First-principles data

Crystal & Symmetry & Case & Theory & Result & measured \\
\hline
In₄N₂PAs & I4̄, tetragonal & +3% biaxial strain parallel to (001), zero out-of-plane strain & r²SCAN & average nearest-neighbour interatomic distance 2.336 Å; shortest In–neighbor distance in the first coordination shell 2.236 Å; longest In bond length in the first coordination shell 2.242 Å & - \\
B2 caesium bromide & - & - & HSE06 & calculated band-gap energy 5.45 eV & band gap 7.3 eV (CsCl type, mostly low-temperature values) \\